Ni3Sn2 (Pnma), (001) surface, slab: large
functional: RPBE
E_ads(H) from RPBE: -0.59 eV
E_ads(Cl) from RPBE: -0.83 eV
RPBE adsorption energy of H relative to that of Cl: 0.24 eV

Mg8ZrHg7 (Pmm2), (114) slab
functional: RPBE
E_ads(H) from RPBE: -0.28 eV

FeCoSi2 (P2_1), (100) slab, slab: large
functional: RPBE
E_ads(H) from RPBE: -0.15 eV
E_ads(Cl) from RPBE: -0.66 eV
RPBE adsorption energy of H relative to that of Cl: 0.51 eV

Pd2TlP2 (I4/mmm), (001) slab
functional: RPBE
E_ads(H) from RPBE: 0.22 eV

Nd3CuO (Cmcm), (130) surface
functional: RPBE
E_ads(H) from RPBE: -0.87 eV
energy of adsorption of CO (GGA-RPBE): -1.65 eV
RPBE ΔΔE_ads (H − CO): 0.78 eV

CoRhGe2 (C2/m), (100) slab
functional: RPBE
E_ads(H) from RPBE: -0.46 eV
E_ads(S) from RPBE: -0.84 eV
RPBE adsorption energy of H relative to that of S: 0.39 eV

michenerite (BiPdTe), (100) slab, slab: large
functional: RPBE
E_ads(H) from RPBE: 0.32 eV
energy of adsorption of CO (GGA-RPBE): -0.35 eV
RPBE ΔΔE_ads (H − CO): 0.66 eV

YMgNiBi2 (R3m)
functional: RPBE
remark: −0.35 eV on another face
E_ads(H) from RPBE: -0.15 eV

V3Ni9Cu3Ga (P21/m), (001) surface, slab: large
functional: RPBE
E_ads(H) from RPBE: -0.09 eV
E_ads(S) from RPBE: -0.66 eV
RPBE adsorption energy of H relative to that of S: 0.57 eV

Li5Ni8Cu3Bi8 (R-3m), (0001) slab
functional: RPBE
remark: relaxed again to a volume 9% larger than its try's
E_ads(H) from RPBE: 0.02 eV

V24Si24SbAs22Te (Cm), (001) surface
functional: RPBE
E_ads(H) from RPBE: 0.02 eV
energy of adsorption of OH (GGA-RPBE): 0.35 eV
RPBE ΔΔE_ads (H − OH): -0.33 eV

Zr2Ge2SbTe (Pmma), (001) slab, slab: large
functional: RPBE
E_ads(H) from RPBE: 0.16 eV
energy of adsorption of OH (GGA-RPBE): 0.44 eV
RPBE ΔΔE_ads (H − OH): -0.28 eV

chalcopyrite MnSnAs2, (101) slab
functional: RPBE
E_ads(H) from RPBE: -0.11 eV
energy of adsorption of OH (GGA-RPBE): -0.36 eV
RPBE ΔΔE_ads (H − OH): 0.25 eV

Ni5Ge3 (C2/c), (30-1) slab
functional: RPBE
E_ads(H) from RPBE: -0.52 eV
E_ads(S) from RPBE: -1.10 eV
RPBE adsorption energy of H relative to that of S: 0.58 eV

ZrN (P63/mmc), (10-10) surface, slab: large
functional: RPBE
E_ads(H) from RPBE: -0.83 eV

YPaSb2 (P4/nmm), (001) surface, slab: large
functional: RPBE
E_ads(H) from RPBE: 0.66 eV
energy of adsorption of CO (GGA-RPBE): -0.53 eV
RPBE ΔΔE_ads (H − CO): 1.19 eV

FePt4 (I4/m), (121) slab, slab: large
functional: RPBE
E_ads(H) from RPBE: -0.39 eV
E_ads(O) from RPBE: 1.09 eV
RPBE adsorption energy of H relative to that of O: -1.49 eV

LaNiGe2 (Cmcm), (010) slab, slab: large
functional: RPBE
E_ads(H) from RPBE: -0.21 eV
energy of adsorption of CO (GGA-RPBE): -0.44 eV
RPBE ΔΔE_ads (H − CO): 0.23 eV

NiSn2 (Fm-3m), (111) slab, slab: large
functional: RPBE
E_ads(H) from RPBE: 0.16 eV
energy of adsorption of CO (GGA-RPBE): -0.61 eV
RPBE ΔΔE_ads (H − CO): 0.77 eV

Na3PtAu2Sn3 (P-62m), slab: large
functional: RPBE
remark: relaxed again to a volume 8% larger than its try's
E_ads(H) from RPBE: 0.12 eV
energy of adsorption of CH3 (GGA-RPBE): 0.98 eV
RPBE ΔΔE_ads (H − CH3): -0.86 eV

Mg2Pd5Si (Pbam), (001) surface
functional: RPBE
E_ads(H) from RPBE: -0.24 eV

Ta2O5 (C2/m), (20-1) surface
functional: RPBE
E_ads(H) from RPBE: 1.16 eV

PtIn32Sb31 (Cm)
functional: RPBE
remark: relaxed again to a volume 9% larger than its try's
E_ads(H) from RPBE: -0.14 eV
energy of adsorption of CO (GGA-RPBE): -1.62 eV

MoGeSi (Pnma), (102) slab, slab: large
functional: RPBE
E_ads(H) from RPBE: -0.13 eV
E_ads(N) from RPBE: -0.44 eV
RPBE adsorption energy of H relative to that of N: 0.31 eV

ordered CoSb2.25As0.75 (R-3), (10-11) slab
functional: RPBE
E_ads(H) from RPBE: 0.09 eV

TiCuGe (Pnma), (210) slab, slab: large
functional: RPBE
E_ads(H) from RPBE: -0.39 eV

NiAu7 (Fm-3m), (111) slab
functional: RPBE
E_ads(H) from RPBE: -0.07 eV

Pt2As3 (R-3c), slab: large
functional: RPBE
remark: −0.15 eV on another face
E_ads(H) from RPBE: 0.22 eV

Fe2Co3Al (P-3m1), (10-14) slab
functional: RPBE
E_ads(H) from RPBE: -0.63 eV
E_ads(N) from RPBE: -0.64 eV
RPBE adsorption energy of H relative to that of N: 0.01 eV

ZrW3Zn (P4/nmm), (001) slab
functional: RPBE
E_ads(H) from RPBE: 0.07 eV
E_ads(N) from RPBE: -0.57 eV
RPBE adsorption energy of H relative to that of N: 0.64 eV

IrAu7Zn8Sn8 (P-42m), (001) slab
functional: RPBE
remark: relaxed again to a volume 8% larger than its try's
E_ads(H) from RPBE: 0.26 eV
E_ads(S) from RPBE: -0.64 eV
RPBE adsorption energy of H relative to that of S: 0.91 eV

hexagonal WC, (10-10) slab
functional: RPBE
E_ads(H) from RPBE: -1.32 eV